Calculated properties

Q: What does TM give for In5Sb2PS3 (Pmm2, orthorhombic) (remark: doubtful: it includes the strain energy of another functional's geometry)?
A: The ΔH_mix relative to In5Sb3S3 (Pmm2) and In5P3S3 (Pmm2) is 16.88 meV/atom.